GaInScN$_3$ (P3m1)
functional: PBE0
calculated minimum direct energy gap: 3.572 eV

Pt2CuAl6 (P-3m1)
functional: rVV10
density of electronic states g(E) within roughly 0.2 eV on either side of the Fermi level: 0.346 states/eV per atom

Sn$_2$S$_3$Se (P$\bar{1}$), +1.6% biaxial strain in the (100) plane, other dimensions held
functional: r²SCAN+D3(BJ)
remark: without LO-TO splitting
highest optical phonon frequency at Γ: 320 cm⁻¹

Zn2MoWS8 (P2)
functional: rVV10
ΔH$_f$: -0.52 eV atom⁻¹

PtYAs (P6$_3$mc)
functional: TPSS
ΔH$_f$: -1.22 eV atom⁻¹

NbW3VC5 (P3m1)
functional: PET-OMat-S (machine-learned potential)
Voigt–Reuss–Hill shear modulus: 197.8 GPa
Hill Young's modulus E$_H$: 495.6 GPa
second-order elastic constant C$_{11}$: 600.3 GPa
second-order elastic constant C$_{12}$: 187.1 GPa
second-order elastic constant C$_{13}$: 163.7 GPa
second-order elastic constant C$_{33}$: 795.4 GPa

CuMgCsSe$_2$ (Cmme)
functional: MACE-MPA-0 (machine-learned potential)
volume per atom: 30.6 Å3/atom

Al$_3$Ga$_2$Y$_2$As$_7$ (R3m)
functional: r²SCANh
calculated band gap: 1.70 eV

MgS (P4$_2$/mnm), +2% biaxial strain in the (110) plane
functional: HLE16
calculated minimum direct energy gap: 4.850 eV

Pt$_3$NiTa$_6$ (Amm2), -0.75% biaxial strain in the (100) plane
functional: PET-OMat-S (machine-learned potential)
strain energy: 2.335 meV atom⁻¹
average in-plane normal stress (+ tensile, − compressive): -2.999 GPa

InYS$_3$ (R3c)
functional: r2SCAN meta-GGA
m$_e$*: 0.50 m0

LaThN2I (P21/m), at 2 GPa
functional: HSE06 hybrid DFT
lattice constant a: 7.376 Å
b: 4.254 Å
lattice parameter c: 8.273 Å
crystal density: 6.999 g/cm³
mean NN distance: 2.528 Å

Li$_3$PSe$_3$S (Cm)
functional: DFT (PBEsol)
ΔH$_f$: -0.80 eV atom⁻¹

Al$_3$Ni$_2$Pt (P4/mmm)
functional: PET-OMat-S (machine-learned potential)
volume per atom: 12.9 Å3/atom

MgIn2O4 (P21/m)
functional: DFT (PBEsol)
ΔH$_f$: -1.81 eV atom⁻¹

NbS2Cl2 (C2/m)
functional: r²SCAN+D3(BJ)
remark: without LO-TO splitting
highest optical phonon frequency at Γ: 603 cm⁻¹

BeZn2STe2 (P63mc)
functional: DFT (PBEsol)
Debye temperature (elastic): 281.3 K

In$_2$PdLi (Fm$\bar{3}$m)
functional: PET-OMAD-S (machine-learned potential)
remark: without LO-TO splitting
highest optical phonon frequency at Γ: 309 cm⁻¹

Sn$_4$ZnMg$_7$ (P$\bar{4}$3m)
functional: PBEsol+D3(BJ)
ΔH$_f$: -0.15 eV atom⁻¹

BiIn$_2$O$_2$ (Fmmm)
functional: HSE06 hybrid DFT
calculated band gap: 0.00 eV

La2Y2O4TeSe (Amm2), -2% biaxial strain in the (001) plane
functional: r2SCAN meta-GGA
strain energy: 10.12 meV atom⁻¹
average in-plane normal stress (+ tensile, − compressive): -4.166 GPa

Sr$_3$NF$_3$ (P2$_1$/m)
functional: r2SCAN meta-GGA
m$_e$*: 0.49 m0

InSc$_3$N$_4$ (Pmmm), -1.2% biaxial strain in the (010) plane
functional: SCAN+rVV10
strain energy: 5.611 meV atom⁻¹
average in-plane normal stress (+ tensile, − compressive): -5.919 GPa

Ba$_4$NaB$_3$N$_6$ (Im$\bar{3}$m)
functional: PET-OMat-S (machine-learned potential)
ΔH$_f$: -1.02 eV atom⁻¹